Formula  Space group  Case  Functional  Remark  Result
nickel disilicide  Fm3̄m, cubic  point defect Na_Ni  DFT (r2SCAN)  -  Bader charge on Na 0.70 e; Na site moment, m(Na) 0 Bohr magnetons; defect relaxation volume 19.9 Å3; minimum Na-Si distance 2.52 Å
tetragonal strontium titanate  -  point defect Ru_Ti, charge +1, spin 3/2, about C1 symmetry, nucleus: Ru with 6 O at 1.90 to 1.96 Å, part of the defect and with the most spin  hybrid DFT (HSE06)  not checked against measurements; some of the distortion may be the host's own  quadrupolar coupling constant of ruthenium-101 -5.16 MHz; EFG asymmetry parameter η 0.31
exchange reaction NbI₅(g) + TiCl₄(g) → NbClI₄(g) + TiCl₃I(g)  -  -  PBE0-D3(BJ)//ωB97X-D3(BJ)  not checked against measurements  enthalpy of the singlet transition state for step 1 of 2 relative to the separated reactants at 298 K -18.8 kJ/mol
cubic ZnS (F-43m) with I on 1.56% of the S sites (4.0×10²⁰ cm⁻³)  -  periodic array of neutral dopants, at the undoped r2SCAN lattice, no spin-orbit coupling  DFT (r2SCAN)  not checked against measurements  ΔE_VBM (doped minus undoped, host cores aligned) -0.012 eV; valence-band-edge spectral weight after doping 98 %; I contribution to the valence band maximum 0.7 %; ΔEC on doping (host-core aligned) -0.018 eV; unfolded spectral weight of the conduction band minimum 98 %; I character at the bottom of the conduction band 0.4 %
pristine Nb(110) surface  -  reaction WCl5 → WCl4* + Cl* (dissociative adsorption), surface cell area 1.23 nm²  transition-state theory on rev-vdW-DF2//r2SCAN+rVV10  r2SCAN+rVV10 missed its lab check on barriers  log₁₀ of the first-order rate constant for reaction from the adsorbed state, in s⁻¹, at 100 °C 11.5; log₁₀ of the first-order rate constant for reaction from the adsorbed state, in s⁻¹, at 200 °C 11.8; log₁₀ of the first-order rate constant for reaction from the adsorbed state, in s⁻¹, at 300 °C 11.9; log₁₀ of the first-order rate constant for reaction from the adsorbed state, in s⁻¹, at 400 °C 12.1
amorphous indium gallium zinc oxide with an atomic ratio of In:Ga:Zn = 10:1:1  -  O atom (bonded to 3 In and 1 Zn; 2.86 Å from the defect) at an O vacancy with one H 3.6 Å away (charge -1; as H on metal; the missing O was bonded to 3 In and 1 Zn; the metals nearest to the vacant site are In at 1.7 Å, In at 2.0 Å, In at 2.3 Å, In at 3.5 Å and In at 3.9 Å)  LAK on r2SCAN geometries  such values missed their lab check; a learned potential made the glass; it may ionize in a larger cell; metals trap two of the electrons, and in HSE06 such forms are almost never as stable as charge +1  ¹⁷O C_Q 1.92 MHz
indium zinc oxide (amorphous, 1 In per 2 Zn)  -  Zn atom (with a share of the trapped electrons; neighbours O at 1.94, 1.95 and 2.00 Å; nearest metal In at 2.61 Å; 3.31 Å from the defect) at interstitial H (charge -1; as a hydroxyl; nearest metals In at 2.5 Å, In at 2.6 Å, In at 2.8 Å, In at 2.9 Å and In at 3.3 Å)  r2SCAN ΔSCF  not checked against measurements; a learned potential made the glass; metals trap two of the electrons, and in HSE06 such forms are almost never as stable as charge +1; includes a lasting rearrangement of the glass; without the cell's charged background, about 0.2 eV higher per unit of positive charge  ΔBE(Zn 2p) relative to the Zn mean in the defect-free film 0.02 eV
HCHO(ads) → CH₂(ads) + O(ads) on Ru(0001) at a CH₂CHCHCH₂ precoverage of 2.0 nm⁻²  -  1.02 nm² surface supercell  RPBE//rev-vdW-DF2  not checked against measurements  reaction energy for separately adsorbed reactants and products -0.82 eV
diamond cubic Si  Fd-3m  Sn on Si's site next to interstitial Ni, charge +1, spin 1/2, about Cs symmetry, nucleus: Sn with 4 Si at 2.51 to 2.66 Å and 1 Ni at 2.52 Å, part of the defect, 2.52 Å from the atom with the most spin  hybrid DFT (HSE06)  sensitive to the k-mesh; the isotropic part lacks core polarization  tin-119 hyperfine tensor eigenvalue with the smallest absolute value 65.1 MHz; A(¹¹⁹Sn) principal value (middle in magnitude) 76.5 MHz; principal ¹¹⁹Sn hyperfine coupling constant of largest magnitude -296 MHz
vacuum-separated ZrO₂ (100) slab containing 6 cation planes and constructed from the non-centrosymmetric orthorhombic structure (space group Pca2_1)  -  polar c axis, 1 × (3 O → 2 N) per 26 Å² cell on each surface  HSE06 on r2SCAN+rVV10 geometries  not checked against measurements; the k-mesh can miss a band edge  electron affinity (EA) based on the bulk conduction band edge, averaged over the top and bottom surfaces 3.25 eV
gallium arsenide  -  Be_Ga–Liᵢ pair, charge 0, atom: Be with 4 As at 2.24 to 2.35 Å and 1 Li at 2.41 Å, part of the defect  r2SCAN ΔSCF  such values missed their lab check, which had only other elements; one k-point can split like atoms by about 0.3 eV; functionals differ on Be's initial-state shifts  Be 1s initial-state CLS vs. Be_Ga (q = -1) 0.42 eV; Be 1s XPS shift due to final-state effects (referenced to beryllium substituting for gallium in the -1 charge state) 0.03 eV
reaction Al(CH3)2Cl* → Al(CH3)Cl* + CH3* on Al/Ni-terminated NiAl(110) precovered with 3.0 Me-amd per nm²  -  1.64 nm² cell, Me-amd: N,N'-dimethylacetamidinate  r2SCAN+rVV10//rev-vdW-DF2  the same calculation in rev-vdW-DF2 missed its lab check on clean surfaces' barriers; any barrier to entering the layer is left out  transition-state energy relative to the gas-phase reactant -0.14 eV
zinc cluster (n = 4) on a bare TaC(100) substrate  -  lowest-energy geometry found, no chemical reaction with the support  r2SCAN+rVV10  this method missed its lab check  energy gain per atom on clustering of isolated adatoms (positive if clustering is favorable) 0.59 eV; energy to remove one atom from the cluster as an isolated adatom 0.91 eV; formation energy per metal atom (reference: bulk metal) 0.39 eV; cluster binding energy per atom with respect to atoms in vacuum (> 0 if bound) 1.30 eV; energy to split into supported clusters of 2 and 2 atoms 1.07 eV
perovskite-phase BaTiO₃ with Y occupying 1 of the Ba sites and Al occupying 1 of the Ti sites in 8 formula units  -  unstressed Cm phase, single quasi-random configuration, pseudocubic frame with a ≤ b ≤ c  r2SCAN+rVV10  not checked against measurements; the cell is polar, so this may be a frozen ferroelectric's response; includes local shifts around the defects  polarization P from ionic displacements and formal charges 21.3 μC/cm2
aqueous conversion of [Ba(NO3)(H2O)8]⁺ (capped square antiprismatic, singlet, ligand bound by 1 O) to [Ba(NO3)(H2O)7]⁺ (capped square antiprismatic, singlet, ligand bound by 2 O)  -  balanced by liquid water; ligand, in any protonation state: nitrate  r2SCAN-D4/SMD//B3LYP-D4 with no outer waters  not checked against measurements  ΔG⦵ at 25 °C -11.0 kJ/mol
aluminum nitride  -  C_N–Ti_Al pair, charge -1, spin 1/2, about Cs symmetry, nucleus: Al with 4 N at 1.87 to 1.90 Å, 3.03 Å from the atom with the most spin, mean of 2 alike  DD-PBE0 on HSE06 geometries  -  quadrupole coupling constant CQ(²⁷Al) 1.38 MHz; Voronoi spin population of the atom 0.004 electrons